DFT results

compound & symmetry & case & functional & remark & result \\
\hline
monoclinic Mg2O6TiZr & C2/m, #12 & - & DFT-r2SCAN & - & direction-averaged hole mass mh (harmonic mean) 1.123 mₑ \\
orthorhombic BeBiCa2Sb & Cmc21, #36 & - & DFT-HSE06 & - & computed lowest direct band-gap energy E_dir 1.145 eV \\
orthorhombic CuO5Sr3Zn & Imm2, #44 & - & DFT (LDA) & - & density of states N(E) averaged over approximately EF ± 0.4 eV 0.077 states/eV per atom \\
orthorhombic ClIO2Tl2 & Pmm2, #25 & - & r2SCAN+D3(BJ) & without LO-TO splitting & maximum zone-center phonon frequency (no LO-TO splitting) 549 1/cm \\
monoclinic Cl4Sn & C2/c, #15 & under 3 GPa pressure & r2SCAN+D3(BJ) & - & length of lattice vector a 11.30 angstrom; lattice parameter b 4.986 angstrom; c-axis lattice parameter 9.910 angstrom; mass per unit volume 3.455 g cm⁻³; mean NN distance 2.290 angstrom; mean bond length between the Sn site and its 4 nearest neighbours 2.290 angstrom \\
monoclinic BeMg2Se3 & Cc, #9 & - & DFT-PBEsol & without LO-TO splitting & maximum zone-center phonon frequency (no LO-TO splitting) 476 1/cm \\
triclinic GaN4 & P-1, #2 & - & DFT-r2SCAN & - & density of states N(E) averaged over approximately EF ± 0.4 eV 0.210 states/eV per atom \\
orthorhombic MgZr3 & Pmm2, #25 & - & r2SCAN+SOC & - & V/N 22.9 Å³/atom \\
rhombohedral Al2Li3MgZn6 & R3m, #160 & - & DFT-r2SCAN & doubtful & enthalpy of mixing ΔH_mix from the R-3m end members Mg2Zn3Al and Li2Zn3Al -16.51 meV per atom \\
orthorhombic PdPtZr2 & Cmmm, #65 & - & DFT-r2SCAN & - & mass per unit volume 10.87 g cm⁻³; mean NN distance 2.903 angstrom; length of lattice vector a 5.944 angstrom; lattice parameter b 7.077 angstrom; c-axis lattice parameter 3.514 angstrom; mean bond length between the Zr site and its 12 nearest neighbours 3.016 angstrom \\
MgScPdZn & Imm2 & - & SevenNet-0 (machine-learned potential) & - & enthalpy of mixing ΔH_mix from the Fm-3m end members Sc2PdZn and Mg2PdZn -50.91 meV per atom \\
cubic Ca2HgPb & Fm-3m, #225 & - & DFT-r2SCAN & - & lowest zone-center optical phonon frequency (negative if imaginary) 46.14 1/cm \\
CrB-type ScSi & - & -3% strain along the [010] axis, no transverse cell relaxation & DFT-r2SCAN & - & mean NN distance 2.549 angstrom; d_min(Sc–first shell) 2.693 angstrom; longest Sc bond length in the first coordination shell 2.902 angstrom \\
Zn5Cu4 & I4/mmm & - & v2-sregTM & - & density of states N(E) averaged over approximately EF ± 0.2 eV 0.213 states/eV per atom \\
Pb4Zn2Se3Te3 & Cm & on the lattice of Pb4Cd2Se3Te3 & DFT-PBEsol & - & mean NN distance 2.763 angstrom; mean bond length between the Zn site and its 6 nearest neighbours 2.956 angstrom \\
monoclinic Cu2STe3V & Cm, #8 & - & rVV10 & - & density of states N(E) averaged over approximately EF ± 0.4 eV 0.520 states/eV per atom; highest zone-center phonon frequency of the computed cell 433.9 1/cm; enthalpy of mixing ΔH_mix from the P-42m end members Cu2VS4 and Cu2VTe4 -14.40 meV per atom \\